DFT results

- Ti-Co-Pd compound Ti6CoPd (space group Pm-3): HSE12s lowest optical phonon at the zone centre (negative if imaginary) -130.5 cm⁻¹
- Ca2ScAgS4 (calcium scandium silver sulfide) (space group P2/m), +2.4% uniaxial strain along [100], other dimensions held: GLLB-SC calculated smallest direct gap 2.506 eV
- Ag-Cu compound Ag5Cu3 (space group P2/m): PET-OMAD-S (machine-learned potential) energy of formation 0.07 eV per atom
- Mn-Co-Al compound MnCo2Al (space group P4/mmm): DFT-r2SCAN density of states within about 0.4 eV of the Fermi level 0.651 states/eV per atom, spin polarisation near the Fermi level 36.02 %, largest spin moment on one atom 3.114 μB
- NaBiSTe (space group R3m): DFT-PBEsol calculated band gap 1.38 eV
- RbInTe (rubidium indium telluride) (space group Cmcm): optB88-vdW (remark: doubtful: it includes the strain energy of another functional's geometry) energy of formation -0.73 eV per atom
- Mo (space group Im-3m), -0.75% biaxial strain in the (111) plane: AM05 density of states within about 0.2 eV of the Fermi level 0.607 states/eV per atom, mean Fermi velocity 8.117 10⁵ m/s, energy relative to the unstrained cell 2.530 meV/atom, mean in-plane stress, positive in tension -3.407 GPa
- InHBr2 (space group I4/mcm): WC energy of formation -0.67 eV per atom
- Ti-Ru-Rh compound Ti3RuRh2 (space group P4/mmm): DFT-r2SCAN reflectance at 589 nm 47.81 %, refractive index at 193 nm 0.881, extinction coefficient at 193 nm 2.700
- Zr (space group Fm-3m): DFT-PBEsol (remark: doubtful) mean distance from the Zr site to its 12 nearest neighbours 3.158 Å
- ordered Mg0.4Zn0.6S (space group I-4m2), on the lattice of Mg2Cd3S5: PBEsol+D3(BJ) hole mass (harmonic mean over directions) 0.561 m_e
- Hf-Sn compound Hf2Sn (space group P63/mmc): DFT-HSE06 energy of formation -0.32 eV per atom